Calculated properties

Q: What does r2SCAN give for neutral V(Ba) in Ga5InSr3Ba2 [P-6m2, no. 187] (33-atom cell)?
A: The density of states within about 0.4 eV of the Fermi level is 0.620 states/eV per atom.

Task: estimate the r2SCAN result for HfIrGe [P63mc].
Answer: density of states within about 0.4 eV of the Fermi level 0.533 states/eV per atom

Task: estimate the PBEsol result for Pb(Sb) (8-fold site) in uranium diantimonide (USb2) [P4/nmm, no. 129] (1 in 16).
Answer: density of states within about 0.4 eV of the Fermi level 2.182 states/eV per atom, net spin moment of the cell 0.000 μB and largest spin moment on one atom 1.780 μB

Task: estimate the BEEF-vdW result for neutral V(Te) in Pd2IrTe6 [P-31m, no. 162] (27-atom cell).
Answer: density of states within about 0.4 eV of the Fermi level 0.468 states/eV per atom